| compound | symmetry | case | method | remark | result | experimental value |
|---|---|---|---|---|---|---|
| Ga1 In1 Se2 | Pmn2_1, orthorhombic | - | PBEsol | - | bulk modulus 33 GPa | - |
| Ag2 Ga2 S3 Te1 | C2, monoclinic | -1.5% isotropic strain within the (010) plane | AM05 | - | E(ε) − E(0) 2.304 meV per atom; mean in-plane stress σ_∥ (positive = tensile) -1.021 GPa | - |
| YAlSi2O7 | C2 | - | r²SCAN+rVV10 | - | V/N 10.8 Å^3/atom | - |
| Si1 Sn1 | P3m1, trigonal | biaxially strained by +2.4% in the (10-10) plane, cell otherwise fixed | GFN1-xTB (tight binding) | - | E(ε) − E(0) 11.26 meV per atom; mean in-plane stress σ_∥ (positive = tensile) 2.696 GPa | - |
| Co2 Nb1 Si2 Ta1 | P-4m2, tetragonal | +1.5% isotropic strain within the (001) plane | PBEsol | without LO-TO splitting | ω_max(Γ) 386 cm⁻¹ | - |
| Cu1 In1 | Cmcm, orthorhombic | - | r2SCAN | - | V/N 17.5 Å^3/atom | - |
| Ge1 Ni1 Pt2 | Fmmm, orthorhombic | - | LDA | doubtful: the average over energy may be far from the value at the Fermi level itself, and can even change the other way | near-Fermi-level density of states (DOS, window half-width ≈ 0.2 eV) 0.375 states/eV per atom | - |
| L12 TiAl3 | Pm-3m | - | r2SCAN | - | cell length a 3.956 angstrom; volumetric mass density 3.456 g/cm^3; mean NN distance 2.797 angstrom; shortest Ti nearest-neighbour distance 2.797 angstrom; d_max from Ti to its first coordination shell 2.797 angstrom | a = 3.972 Å (metastable L1_2, AuCu3 type, made by splat cooling); TiAl3 (I4/mmm): density 3.3 g/cm³ |
| Ge3 Si7 | Imm2, orthorhombic | - | SevenNet-l3i5 (machine-learned potential) | - | lowest Γ-point phonon frequency excluding acoustic modes (imaginary reported as negative) 74.28 cm⁻¹ | - |
| Cd1 Sn1 Sr1 | P6_3mc, hexagonal | - | vdW-DF-cx | - | V/N 28.2 Å^3/atom | - |
| Al2 Ga2 Se5 Te1 | Cm, monoclinic | - | DD-r²SCANH | - | computed bandgap energy 2.17 eV | - |
| Ca2MgTe2S | Immm | - | WC | without LO-TO splitting | ω_max(Γ) 246 cm⁻¹ | - |
| Cs2 K1 La3 Se5 Te1 | Cm, monoclinic | - | PET-MAD-S 1.6 (machine-learned potential) | - | E_f -2.06 eV atom⁻¹ | - |
| Au1 Na1 Se2 Sr1 | P2/c, monoclinic | - | AM05 | doubtful: it includes the strain energy of another functional's geometry | E_f -1.14 eV atom⁻¹ | - |
| Hf1 O6 Pd2 | P-31m, trigonal | - | PBEsol+DMFT | - | largest local d moment surviving at long times in the paramagnet 0.000 μ_B; maximum short-time (τ = 0) d-shell moment 1.098 μ_B | - |
| Ca4Ag3AuP4 | Imm2 | - | r2SCAN | doubtful: the gap is so narrow that the bands may be crossed or inverted | computed bandgap energy 0.10 eV | - |